Compound	Case	Theory	Result
hafnon (HfSiO$_{4}$)	lanthanum-nitrogen pair (La$_{\mathrm{Hf}}$–N$_{\mathrm{O}}$), defect charge 0, Cs point symmetry	PBEsol at r2SCAN's lattice	bond length N-Si (at the defect) 1.748 Å
3C-GaP	nitrogen-silicon pair (N$_{\mathrm{P}}$–Si$_{\mathrm{Ga}}$), 0 charge state, C_3v configuration	PBEsol at r2SCAN's lattice	bond length N-Si (at the defect, 64-site cell, one k-point) 1.847 Å